Simulation summary

With r²SCAN+rVV10, we obtain for an arsenic dopant on a selenium site (next to 3 Zr) in ZrSn$_{3}$S$_{6}$Se$_{2}$ [P3m1] (1 out of 6) a calculated gap between filled and empty levels of 0.000 eV. With HISS, we obtain for a lead dopant on a gallium site (site 3 of 4) in Ga$_{4}$Al$_{4}$NP$_{7}$ [P1] (1 out of 8) a calculated gap between filled and empty levels of 0.000 eV. With r2SCAN, we obtain for a neutral oxygen interstitial in CsFeGaF$_{6}$ [P312] (supercell of 27 atoms) a calculated gap between filled and empty levels of 0.000 eV. With PBEsol, we obtain for a molybdenum dopant on a hafnium site in 1T-HfSe$_{2}$ [P-3m1] (1 out of 9) (remark: doubtful: the run may have ended in a false, metastable or unconverged electronic or spin state) a calculated gap between filled and empty levels of 0.000 eV. With HSE06, we obtain for an yttrium dopant on a zirconium site in ZrPdSi [Pnma] (1 out of 8) a calculated gap between filled and empty levels of 0.000 eV. With HSE06, we obtain for an antimony dopant on a cadmium site (site 2 of 2) in ordered Mg$_{0.375}$Cd$_{0.375}$Zn$_{0.25}$Se [P-4] (1 out of 6) a calculated gap between filled and empty levels of 0.000 eV. With DD-r²SCANH, we obtain for a neutral O vacancy in Cs5CuO2Te [P4/mmm] (36-atom cell) a calculated gap between filled and empty levels of 1.606 eV. With r²SCAN+rVV10+SOC, we obtain for a copper dopant on a lead site in rock-salt PbS (25% Cu doping) a calculated gap between filled and empty levels of 0.000 eV. With HSE06, we obtain for a neutral silicon vacancy (site 11 of 11) in Sn$_{2}$GeSi$_{11}$ [Cm] (supercell of 42 atoms) (remark: doubtful: a hybrid seldom loses a moment, so this one has probably kept a false state from its start) a calculated gap between filled and empty levels of 0.000 eV, a net spin moment of the cell of 0.000 μB and a largest spin moment on one atom of 0.036 μB. With HSE06, we obtain for an antimony dopant on a tellurium site (site 1 of 2) in YSc$_{2}$In$_{3}$Te$_{6}$ [C2/m] (1 out of 18) a calculated gap between filled and empty levels of 0.000 eV. Calculations on a rhodium dopant on a tungsten site in alpha-WO$_{3}$ [P4/ncc] (25% Rh doping) with HSE06 (remark: doubtful: the moment doesn't fit the electron count, so bands are partly filled on this k-mesh) yield a calculated gap between filled and empty levels of 0.000 eV, a net spin moment of the cell of 2.111 μB and a largest spin moment on one atom of 0.844 μB. With SCAN0, we obtain for Gd substituting for Ti in Ba2TiO4 [P21/c] (1 in 4) a calculated gap between filled and empty levels of 2.980 eV, a net spin moment of the cell of 6 μB and a largest spin moment on one atom of 6.872 μB. Calculations on an indium dopant on a zinc site (next to 1 Se and 3 Te) in ordered Hg$_{0.25}$Zn$_{0.75}$Se$_{0.25}$Te$_{0.75}$ [Amm2] (1 out of 12) with vdW-DF yield a calculated gap between filled and empty levels of 0.000 eV. With PBEsol+D3(BJ), we obtain for neutral antisite gallium on the arsenic sublattice (site 2 of 3) in Ga$_{5}$AlAs$_{6}$ [P31m] (supercell of 36 atoms) a calculated gap between filled and empty levels of 0.000 eV. Calculations on a neutral H interstitial in RuSn [Pm-3m] (32-atom cell) with revTPSS yield a calculated gap between filled and empty levels of 0.000 eV. With LDA, we obtain for AuAg$_{5}$Te$_{8}$ [I-4] a calculated gap between filled and empty levels of 0.000 eV.